Computed values

cubic Sr₂MgReO₆ (Fm3̄m)
functional: WC
mean density of states in a window of roughly ±0.2 eV centred on EF: 0.393 states/eV per atom
spin polarization ratio near the Fermi energy: 60.34 %
largest single-site spin moment (m_max): 0.386 Bohr magnetons

CoAg (P-6m2)
functional: DFT-PBEsol
mean density of states in a window of roughly ±0.2 eV centred on EF: 1.186 states/eV per atom
Fermi velocity averaged over the Fermi surface: 2.981 10⁵ m/s
spin polarization ratio near the Fermi energy: -74.50 %
largest single-site spin moment (m_max): 1.808 Bohr magnetons

cubic Li₃Hg (Fm3̄m), -0.8% biaxial strain in the (110) plane
functional: DFT-PBEsol
mean density of states in a window of roughly ±0.2 eV centred on EF: 0.409 states/eV per atom
Fermi velocity averaged over the Fermi surface: 8.019 10⁵ m/s
strain energy per atom: 0.414 meV per atom
mean biaxial stress (tension positive): -0.454 GPa

rhombohedral Cs₂RhCl₃I₃ (R3m)
functional: PW91
mean density of states in a window of roughly ±0.2 eV centred on EF: 1.000 states/eV per atom
spin polarization ratio near the Fermi energy: -64.25 %
largest single-site spin moment (m_max): 0.413 Bohr magnetons

NaLiNbSe2 (P3m1)
functional: DFT (LDA)
mean density of states in a window of roughly ±0.2 eV centred on EF: 0.459 states/eV per atom

MoMn (R-3m)
functional: PW91
remark: not the ground state
mean density of states in a window of roughly ±0.2 eV centred on EF: 1.237 states/eV per atom
Fermi velocity averaged over the Fermi surface: 3.892 10⁵ m/s
spin polarization ratio near the Fermi energy: 4.23 %
largest single-site spin moment (m_max): 1.734 Bohr magnetons

tetragonal V₂Ir₃Cu₃ (P4̄m2), at 5 GPa
functional: DFT-PBEsol
mean density of states in a window of roughly ±0.2 eV centred on EF: 0.926 states/eV per atom
spin polarization ratio near the Fermi energy: 29.49 %
largest single-site spin moment (m_max): 0.710 Bohr magnetons

hexagonal Mg₂Sn (P6₃/mmc), on the lattice of Ti2Sn
functional: revTPSS
remark: doubtful
mean density of states in a window of roughly ±0.2 eV centred on EF: 0.236 states/eV per atom

tetragonal PdF₂
functional: r²SCAN+rVV10
mean density of states in a window of roughly ±0.2 eV centred on EF: 0.784 states/eV per atom

K4PbP2 (R-3m), on the lattice of K4HgP2
functional: DFT-PBEsol
mean density of states in a window of roughly ±0.2 eV centred on EF: 0.869 states/eV per atom

rhombohedral Hf₄ZrC₄O (R3m)
functional: DFT-PBE
mean density of states in a window of roughly ±0.2 eV centred on EF: 0.280 states/eV per atom

monoclinic PtNi₃Ge₂Si₂ (Pm), +1% uniaxial strain along [001]
functional: DFT-PBEsol
mean density of states in a window of roughly ±0.2 eV centred on EF: 0.309 states/eV per atom
strain energy per atom: 0.509 meV per atom
uniaxial stress (tension positive): 1.288 GPa